NbW$_{2}$MoSi$_{8}$ (space group Cmmm, #65), (100) in-plane biaxial strain of -3%; DFT (PBE) (remark: doubtful: the average over energy may be far from the value at the Fermi level itself, and can even change the other way); density of states within about 0.4 eV of the Fermi level: 0.215 states/eV per atom
Pd$_{3}$Ni$_{4}$Ge$_{4}$Si (space group I4mm, #107), (001) in-plane biaxial strain of -1%; WC; density of states within about 0.4 eV of the Fermi level: 0.426 states/eV per atom; energy relative to the unstrained cell: 2.445 meV/atom; mean in-plane stress, positive in tension: -2.763 GPa
Nb3AlC2 (space group P63/mmc); LDA (VWN); density of states within about 0.4 eV of the Fermi level: 0.288 states/eV per atom
Fe$_{2}$PdNi (space group P4/mmm, #123); DFT (PBEsol) (remark: doubtful); density of states within about 0.4 eV of the Fermi level: 1.173 states/eV per atom; spin polarisation near the Fermi level: -73.01 %
PdCu7In4 (space group P-3m1), -0.5% uniaxial strain along [11-20]; DFT (PBEsol); density of states within about 0.4 eV of the Fermi level: 0.232 states/eV per atom; energy relative to the unstrained cell: 0.025 meV/atom; uniaxial stress, positive in tension: -0.119 GPa
tetragonal Mn3AgN (space group P-4m2), (001) biaxial strain, ε = -2%; DFT (PBEsol); density of states within about 0.4 eV of the Fermi level: 0.873 states/eV per atom; largest spin moment on one atom: 2.709 μB; mean in-plane stress, positive in tension: -6.555 GPa [expt.: unstrained Mn3AgN (Pm-3m): ordered moment 3.1 μB (for Mn)]
Ta2NbN3 (space group P-62m); DFT (r2SCAN); density of states within about 0.4 eV of the Fermi level: 0.064 states/eV per atom
NiCu7In4 (space group P-3m1), at 12 GPa; revTPSS; density of states within about 0.4 eV of the Fermi level: 0.248 states/eV per atom
In3Li5O4 (space group C2/m); DFT (PBE); density of states within about 0.4 eV of the Fermi level: 0.189 states/eV per atom
HfZrN2 (space group P4/mmm), P4/mmm order with 22% unlike pairs; PW91; density of states within about 0.4 eV of the Fermi level: 0.306 states/eV per atom
Au5Ni3Sn8 (space group P-3m1); DFT (PBE); density of states within about 0.4 eV of the Fermi level: 0.409 states/eV per atom
rhombohedral elemental antimony (space group R$\bar{3}$m, #166), initial structure: R$\bar{3}$m; DFT (LDA) (remark: doubtful); density of states within about 0.4 eV of the Fermi level: 0.204 states/eV per atom